We ran the study of adsorption in HSE06+D4 (starting from r²SCAN's structures) on GaHg3Mg4 (110) (P4/mmm, No. 123) and found that its adsorption energy of Cl by HSE06+D4 is -1.71 eV.